formula & system & theory & remark & result \\
\hline
beta-Si₃N₄ & Os_Si defect, charge 0 & DFT-r2SCAN & - & Bader charge of N (mean over 2 atoms 3.3 Å from the defect's centre) -2.31 e; Bader charge of Si (mean over 2 atoms 3.3 Å from the defect's centre) 3.08 e; Bader charge of Si (mean over 2 atoms 3.6 Å from the defect's centre) 3.08 e \\
bare Mo(110) against SiOCH (modelled by methylated amorphous SiO₂ with 2.8 Si-CH₃ and 1.4 OH per nm²) & initial uptake of MoCl5 after the inhibitor aniline (100 Pa; a full layer wherever it stays), precursor at 10 Pa & transition-state theory on r2SCAN+rVV10 (no better than guessing on published processes) & this method missed its lab check on sticking probabilities; first steps on ideal surfaces, not a film's selectivity; one patch of a glass that a learned potential made; the slab may have a lower form; this approach missed its lab check on selectivity; uptake on SiOCH is rough & log10 of the uptake rate on Mo(110) over that on SiOCH (250 °C) 3.3 \\
TiO₂ in its rutile form & (111) film clamped to the lattice of MoO2, space group C2/c & DFT (LDA) & not checked against measurements & strain energy relative to the stress-free cell 83.9 meV per formula unit; mean in-plane stress (positive if tensile) 7.7 GPa; strain imposed on the film's plane through the basal lattice constant (positive if tensile) 5.77 %; strain imposed on the film's plane through lattice constant c (positive if tensile) -5.52 % \\
AlN (amorphous) & one Kr atom, at one cell's lowest site, centred 2.15 Å from the nearest atom of the undisturbed glass, closest contact Kr to N 2.49 Å & r2SCAN+rVV10 & not checked against measurements; a learned potential made the glass & solution energy (from the free gas, negative if bound) 4.76 eV; zero-point correction to the solution energy 0.03 eV \\
otherwise H-covered Si(001)-2×1, calculated in a cell of four dimers & reaction Cl* + H* → HCl(g) (recombinative desorption) at neighbouring atoms of two dimers in one row (Si-Cl and Si-H), 1.18 nm² cell & HSE06-D3(BJ)//r2SCAN+rVV10 with a ωB97M-V cluster correction & r2SCAN+rVV10 missed its lab check on barriers; a lower path may exist; the saddle may be that of another motion & activation barrier 3.19 eV; reverse barrier (from the adsorbed products) 0.02 eV \\
low-density a-InGaZnO₄ model with ρ = 5.24 g·cm⁻³ & Ga atom (neighbours O at 1.81, 1.87 and 1.89 Å; nearest metal Zn at 3.01 Å; 1.7 Å from the defect) with the most spin in its sphere at an O vacancy (charge +1; the missing O was bonded to 2 Ga and 1 Zn; nearest metals Ga at 1.7 Å, Ga at 1.8 Å, Zn at 3.3 Å, Ga at 3.9 Å and In at 3.9 Å) & LAK on r2SCAN geometries & not checked against measurements; a learned potential made the glass; the isotropic part lacks core polarization; this form is never the stable one in HSE06 & isotropic ⁶⁹Ga hyperfine coupling 1815 MHz; principal ⁶⁹Ga hyperfine value (smallest in size) 1748 MHz; principal ⁶⁹Ga hyperfine value (middle in size) 1748 MHz; principal ⁶⁹Ga hyperfine value (largest in size) 1948 MHz \\
GeO₂ (amorphous) & reaction Ge-O + H2 → Ge-H + H-O of one molecule with one Ge-O bond, at one 1.77 Å bond picked for a low transition state and for a low product, with the attacked Ge bonded to 4 O, and the leaving O to 2 Ge at an angle of 114° to the bond & transition-state theory on r2SCAN+rVV10 & not checked against measurements; a learned potential made the glass; reducing the cations instead may be far more favourable; no tunnelling or back reaction & log10 of the prefactor in s⁻¹ (including the zero-point term, 25 °C) 12.9; log10 of the rate constant in s⁻¹ (once the molecule is beside the bond, 400 °C) 3.8; log10 of the rate per bond in s⁻¹ (in equilibrium with the gas at 1 bar, 400 °C) -3.8; log10 of the prefactor in s⁻¹ (including the zero-point term, 400 °C) 12.5; log10 of the rate constant in s⁻¹ (once the molecule is beside the bond, 900 °C) 7.3; log10 of the rate per bond in s⁻¹ (in equilibrium with the gas at 1 bar, 900 °C) 0.7 \\
bare ruthenium(0001) & dicarbonyl(cyclopentadienyl)cobalt adsorbed on a full inhibitor layer of aniline (bound by aniline → C6H6N* + ½ H2; 1.9 per nm²), 1.57 nm² cell & rev-vdW-DF2//r2SCAN+rVV10 & not checked against measurements & molecular adsorption energy (negative if bound) -2.85 eV \\